Simulation summary

Ag3Cu4 (space group Cm) by DFT-PBEsol (remark: without LO-TO splitting) -> highest zone-center phonon frequency 232 cm-1
Ti4CO5(100) surface (space group C2/m), 18.3-Å-thick slab by DFT-r2SCAN -> mean distance to the nearest neighbour 1.973 Å, distance between the film's outermost nuclei 16.21 Å, shortest distance between two atoms 1.904 Å
Rb2CuVS4 (space group Fddd), (010) surface, 6.6 Å film by MACE-MPA-0 (machine-learned potential) -> surface energy 0.22 J/m2
Ag2HgSnS2Se2 (space group Fmm2), substitutional arsenic on the sulfur site (AsS), dopant: As, 25% by DFT-HSE06 -> calculated gap between filled and empty levels 0.000 eV
AgAlSeSO8 (space group Cm) by DFT-HSE06 (remark: doubtful: the cell and its end members may not have kept one structure) -> energy of mixing from AgAlSe2O8 and AgAlS2O8 in the C2/m structure 7.788 meV/atom
A15 V3Pd, substitutional silicon on the palladium site (Si_Pd), dopant: Si, 25% by DFT-r2SCAN -> lattice constant a 4.752 Å, mean distance from the doped site to its 12 nearest neighbours 2.565 Å, change in volume per atom -1.826 %
Ca2NH (space group Fd-3m), neutral N vacancy, 32-atom cell, from the pure elements by DFT (LDA) (remark: doubtful: it includes the strain energy of another functional's geometry) -> formation energy 3.62 eV
chalcopyrite silver indium telluride, substitutional platinum on the silver site (PtAg), sublattice concentration 1/8 by DFT-r2SCAN -> calculated gap between filled and empty levels 0.000 eV